Calculated properties

| Compound | Space group | Case | measured | Theory | Remark | Result |
|---|---|---|---|---|---|---|
| GeO₂ (germanium oxide) | C2/m | - | GeO2 (rutile, P42/mnm): band gap 4.6 eV, density 6.28 g/cm³ (298 K) | DFT-HSE06 | - | computed Eg^dir 4.14 eV; mass per unit volume 6.07 g cm⁻³; energy relative to the most stable decomposition products 25 meV per atom |
| Zr₈C₃N₄ | C2/m | - | - | DFT-r2SCAN | - | mass per unit volume 6.82 g cm⁻³; energy relative to the most stable decomposition products 24 meV per atom; cohesive energy per atom 7.33 eV per atom; density of states at the Fermi energy 0.18 per eV per atom |
| PbPtS3 | Pnma | temperature: 300 | - | derived from AMSET without the carriers' screening of phonons (r²SCAN's bands fitted to HSE06's, with spin-orbit coupling), and from the phonons' Boltzmann equation (r²SCAN+rVV10) | - | n-type zT_max at 600 K with κ_lat extrapolated from 300 K 0.5 |
| PbSn2GeTe4 | Cm | - | - | r²SCAN+rVV10 | - | aa component of the lattice thermal conductivity tensor at 300 K (BTE with r2SCAN force constants) 1.14 W m-1 K-1; phonon thermal conductivity along b at 300 K from r²SCAN Boltzmann transport calculations 1.22 W m-1 K-1; lattice thermal conductivity κL in the c direction at 300 K from the phonon BTE with the r2SCAN functional 1.08 W m-1 K-1; cutoff MFP giving half of the total lattice thermal conductivity at 300 K by the BTE with the r2SCAN meta-GGA 5.4 nm; average LTC at 300 K excluding isotope scattering, from r2SCAN Boltzmann transport calculations 1.15 W m-1 K-1; fractional four-phonon contribution to the inverse lifetime of heat-carrying phonons at 300 K from Boltzmann transport theory at the r2SCAN level 15.9 % |
| Tl₂Mg₂(SO₄)₃ (100) | P2₁3 | - | - | DFT-r2SCAN | - | surface energy per unit area 0.53 J/m^2 |
| HfN (hafnium(III) nitride) | P6₃/mmc | - | - | r²SCAN, for the best-conducting or the mean polarisation | above a zero of ε1 at 0.43 eV that is too damped to count | lowest plasmon energy for the most conductive or the average polarisation 3.40 eV |
| Cs2Se2S | Pmn21 | - | - | DFT-HSE06 | - | computed Eg^dir 1.77 eV; computed band gap with SOC 1.73 eV |
| K2HfTe2Cl | P63/mmc | - | - | r²SCAN+rVV10 | - | atomic volume 29.8 Å^3/atom |
| ScBr₂Cl | C2/m | - | - | r²SCAN+rVV10 | - | atomic volume 28.3 Å^3/atom |
| MgCd4O5 | C2/m | - | - | DFT-HSE06 | - | net magnetization 0.00 μ_B/atom |
| Sc₃S₄ | C2/m | - | - | DFT-r2SCAN | - | mass per unit volume 3.10 g cm⁻³; energy relative to the most stable decomposition products -12 meV per atom; cohesive energy per atom 5.62 eV per atom; density of states at the Fermi energy 0.30 per eV per atom |
| Be₂Mn₂Al₃Rh₅Se₁₆ (001) | P2/m | - | - | DFT-r2SCAN | may be polar | surface energy per unit area 0.80 J/m^2 |